HISS predicts that V_N+F near the h-BN/1L-WSe₂ interface (1.9 Å into the h-BN from interface 1) (remark: one site in one model; shallow levels aren't counted; includes a wider rearrangement of the stack; its depth differs with its charge) has a stable charge q (EF at the ML WSe₂ VBM) of 2 e and a thermodynamically stable charge state q at EF = Ec of monolayer WSe₂ of 0.00 e.